Computed values

Crystal  System  Method  Remark  Lattice constant a [Å]  Lattice constant c [Å]
Sc-substituted wurtzite AlN (16.7% cation-site substitution)  (0001) film, -1% biaxial strain, one Al40Sc8N48 SQS  LDA  not checked against measurements  3.131  4.999